Calculated properties

| Compound | Symmetry | System | Theory | Result | observed |
|---|---|---|---|---|---|
| Hf2Fe7 | C2/m, #12 | - | r²SCAN | Young's modulus 186 GPa; universal anisotropy index 0.60 | - |
| AuRhSe2 | R-3m | - | r²SCAN | field gradient Vzz (Au) -41.8 ×10²¹ V/m²; field gradient's asymmetry (Au) 0.00; quadrupole coupling size (Au) 552 MHz; highest NQR line (Au) 276 MHz | - |
| SrMg3(CO3)4 | R32, #155 | absolute temperature 300 K | r²SCAN | frequency below which heat is carried (50%) 93 cm-1; frequency below which heat is carried (90%) 212 cm-1 | - |
| Ti6MnSb2 | P-62m, #189 | - | r2SCAN + spin-orbit coupling | orbital moments (spins along c, Mn) 0.004 μB; orbital moments (spins along a, Mn) 0.003 μB | - |
| RbMnH2Cl8 | P-1, #2 | - | r2SCAN+U+rVV10 | calculated least direct gap 0.50 eV | - |
| Li(O2)4 | R-3m, #166 | - | r²SCAN | highest NQR line (Li) 0.049 MHz | - |
| ZnMn3O10 | P1, #1 | - | HSE06 | sizes of the largest moments within atomic spheres (Mn) 2.66 μB; sizes of the largest moments within atomic spheres (O) 0.62 μB | - |
| Mg5NiPt4 | P4/mmm | - | r²SCAN | field gradient Vzz (Ni) 0.11 ×10²¹ V/m²; quadrupole coupling size (Ni) 0.426 MHz; highest NQR line (Ni) 0.213 MHz | - |
| orthorhombic Ru2Ge3 | - | - | GW (G₀W₀@r2SCAN) | calculated band gap 0.69 eV | band gap 0.52 eV (low-temperature, thermal gap) |
| ZrRh2IrB | P4/mmm, #123 | - | r²SCAN | quadrupole coupling size (B) 0.272 MHz; highest NQR line (B) 0.136 MHz | - |
| PtAl2 | Pnma, #62 | - | r²SCAN | field gradient Vzz (Pt) 24.5 ×10²¹ V/m²; field gradient's asymmetry (Pt) 0.27 | - |
| SiH | P-3m1 | at 300 K | r2SCAN+rVV10 | frequency below which heat is carried (50%) 78 cm-1; frequency below which heat is carried (90%) 379 cm-1 | - |